Computed values

Si substituting for Ga in Fe2NiGa (space group I4/mmm) (1 in 9) was studied in DFT (PBEsol), where its energy of substitution equals -0.8 eV.